First-principles data

Si1 Zn8 [I4/mmm] was studied in DFT (r2SCAN), where its ε″ (interband, 3 eV) equals 12 and its ε″ (interband, 5 eV) equals 1.9.
Bi1 Cu1 Hf1 S4 [Imma] was studied in hybrid DFT (HSE06), where its calculated Eg equals 1.18 eV.
Within DFT (r2SCAN), La3 Ni2 Pt1 Sn3 [P-62m] is found to have a bulk modulus B of 90 GPa.
Sr5Np5O19 [P1] was studied in r²SCAN+U, where its average QTAIM atomic volume of Sr equals 16.3 Å3, its average QTAIM atomic volume of Np equals 14.4 Å3 and its average QTAIM atomic volume of O equals 14.1 Å3.
Within r²SCAN + SOC, Br6 Rb1 V1 Y1 [P-31c] is found to have a m_orb(V) for M ∥ c of -0.008 μB and an orbital magnetic moment of vanadium with spins along [1 −1 0] of -0.008 μB.
Within r²SCAN+U, UGeMoO6 [P42nm] is found to have an effective density of states in the valence band at 300 K of 9.6e+20 cm⁻³, a splitting between the top valence band and the next same-spin band of 0.00 eV and an absolute energy difference between the majority- and minority-spin VBMs of 1.27 eV.
Within r²SCAN+rVV10, Mg1 Rb2 Sb2 Tl1 [Ibam] is found to have a DOS at EF of 0.14 per eV per atom.
Within DFT (r2SCAN), V13Al3 [Amm2] is found to have a V 3d projected DOS at the Fermi level (states/eV per V atom) of 0.84 and an Al 3p projected DOS at the Fermi level (states/eV per Al atom) of 0.12.